* CdZn5O6 (space group P3m1), pressure: 8 GPa: HSE06@PBE calculated band gap 1.75 eV